Computed values

HSE06-D3(BJ)//r2SCAN+rVV10 predicts that the reaction O-H* + Ru(acac)3 → O-Ru(acac)2* + Hacac (Ru(acac)3 = tris(acetylacetonato)ruthenium) at a full inhibitor layer of bis(dimethylamino)dimethylsilane (bound by SiMe2(NMe2)2 + H* → SiC4H12N* + C2H7N; 0.7 per nm²) on amorphous SiO2 with a methylated surface, used as a model of SiOCH, having 2.8 Si-CH3 and 1.4 OH per square nanometer (cell footprint 1.45 nm²) (remark: not checked against measurements; one patch of a glass that a learned potential made; the slab may have a lower form) has a transition-state energy relative to the separated reactants of 1.51 eV, an energy change of reaction from isolated reactants to adsorbed products of 0.97 eV and a ΔE, separated reactants → separated products of 1.48 eV.
r2SCAN+rVV10 gives the reaction N-H* + RuCp2 → N-Ru(C5H5)* + CpH (RuCp2 = bis(cyclopentadienyl)ruthenium) at a full inhibitor layer of acetic acid (bound by AcOH + NH2* → C2H3O2* + NH3; 4.3 per nm²), less one molecule per cell, on amorphous Si3N4 surface with 4.3 NH2 nm⁻² and 4.3 NH nm⁻² (cell footprint 1.16 nm²) (remark: not checked against measurements; its edge-sharing tetrahedra may be unusually reactive; one patch of a glass that a learned potential made; the slab has a lower form) a transition-state energy relative to the separated reactants of 2.55 eV, a surface reaction barrier starting from the adsorbed state of 3.40 eV, a ΔE‡ shift of the TS level by the inhibitor (inhibited − uninhibited, best site on each) of 0.79 eV, an energy change of reaction from isolated reactants to adsorbed products of 1.82 eV and a ΔE, separated reactants → separated products of 2.37 eV.
rev-vdW-DF2//r2SCAN+rVV10 gives the reaction Ru(tmm)(CO)3 → Ru(tmm)(CO)2* + CO* (Ru(tmm)(CO)3 = tricarbonyl(trimethylenemethane)ruthenium) at a full inhibitor layer of ethanol (bound by EtOH → C2H5O* + ½ H2; 5.7 per nm²), less one molecule per cell, on clean Ru(0001) surface (cell footprint 1.57 nm²) (remark: not checked against measurements; the inhibitors move aside, over an unknown barrier; the top may be a constrained point on the way into the layer) a transition-state energy relative to the separated reactants of 0.35 eV and a ΔE‡ shift of the TS level by the inhibitor (inhibited − uninhibited, best site on each) of 3.68 eV.
optB88-vdW//r2SCAN+rVV10 gives the reaction Mo(NMe2)4 → Mo(NMe2)3* + NMe2* (Mo(NMe2)4 = tetrakis(dimethylamido)molybdenum) at a full inhibitor layer of bis(dimethylamino)dimethylsilane (bound by SiMe2(NMe2)2 → SiC4H12N* + C2H6N*; 1.3 per nm²) on clean W(110) surface (cell footprint 1.48 nm²) (remark: not checked against measurements; the inhibitors move aside, over an unknown barrier) a transition-state energy relative to the separated reactants of 1.74 eV, a surface reaction barrier starting from the adsorbed state of 2.58 eV and a ΔE‡ shift of the TS level by the inhibitor (inhibited − uninhibited, best site on each) of 5.91 eV.
r2SCAN+rVV10 gives the reaction AcOH → OAc* + H* (by O-H scission; AcOH = acetic acid) on amorphous Al2O3 with 7.2 OH per nm² (1.11 nm² cell) (remark: this method missed its lab check on barriers; one patch of a glass that a learned potential made; the slab has a lower form) a transition-state energy relative to the separated reactants of -1.16 eV.
ωB97M-V//r2SCAN+rVV10 gives the reaction [C2H5S]* + HfCp(NMe2)3 → NMe2* + [C2H5S]Hf(C5H5)(NMe2)2 (HfCp(NMe2)3 = (cyclopentadienyl)tris(dimethylamido)hafnium) at a full inhibitor layer of ethanethiol (bound by EtSH + OH* → C2H5S* + H2O; 3.3 per nm²) on amorphous HfO2 with 6.7×10¹⁴ OH/cm² (cell footprint 1.19 nm²) (remark: not checked against measurements; an unconfirmed saddle; one patch of a glass that a learned potential made) a transition-state energy relative to the separated reactants of 0.27 eV and a surface reaction barrier starting from the adsorbed state of 1.32 eV.